Simulation summary

formula  symmetry  system  theory  C* value in CIELAB colour space  solar absorptivity of a planar surface [%]  luminous transmittance T_lum at a film thickness of 10 nm [%]  width of the photon-energy range with indefinite permittivity [eV]
cubic LuTl3  Pm-3m, no. 221  wavelength: 633, thickness: 10  r²SCAN  7  22  25  0.00